{"compound": "CoAg2Al2", "space_group": "R3m, no. 160", "system": "nickel dopant on a cobalt site, 1 out of 7", "method": "r2SCAN meta-GGA", "DOS within ~0.4 eV of E_F [states/eV per atom]": 0.392, "spin polarization P close to the Fermi level [%]": -18.24, "total spin moment m_s of the cell [Bohr magnetons]": 10.17, "highest spin moment of any atom [Bohr magnetons]": 1.735}
{"compound": "CrFeRh14", "space_group": "P4/mmm, no. 123", "system": "neutral rhodium vacancy defect (site 2 of 5), 32-atom host supercell", "method": "DFT (PBEsol)", "DOS within ~0.4 eV of E_F [states/eV per atom]": 1.225, "spin polarization P close to the Fermi level [%]": 8.22, "highest spin moment of any atom [Bohr magnetons]": 2.696}
{"compound": "Ta3MoAsP3", "space_group": "Amm2, no. 38", "system": "neutral tantalum vacancy defect (next to 2 As and 4 P), 24-atom host supercell", "method": "DFT (PBEsol)", "DOS within ~0.4 eV of E_F [states/eV per atom]": 0.427}
{"compound": "delta′-niobium(III) nitride", "system": "rhodium dopant on a niobium site, 1 out of 18", "method": "GAM", "DOS within ~0.4 eV of E_F [states/eV per atom]": 0.244}
{"compound": "Y2PdAuAl4", "space_group": "Amm2", "system": "neutral Y vacancy (next to 10 Al, 2 Au, 3 Pd and 2 Y), 32-atom cell", "method": "HISS", "DOS within ~0.4 eV of E_F [states/eV per atom]": 0.293}
{"compound": "MnFe2Pt2Ni", "space_group": "P4/mmm", "method": "r2SCAN+rVV10", "remark": "not the ground state", "DOS within ~0.4 eV of E_F [states/eV per atom]": 0.600, "spin polarization P close to the Fermi level [%]": -53.36, "highest spin moment of any atom [Bohr magnetons]": 3.871}
{"compound": "AlB2-type yttrium diboride", "system": "barium dopant on an yttrium site, 1 out of 8", "method": "SG4", "DOS within ~0.4 eV of E_F [states/eV per atom]": 0.428}
{"compound": "BaMg4Pd", "space_group": "Pmma, no. 51", "system": "neutral magnesium-on-palladium antisite, 24-atom host supercell", "method": "r2SCAN meta-GGA", "DOS within ~0.4 eV of E_F [states/eV per atom]": 0.589}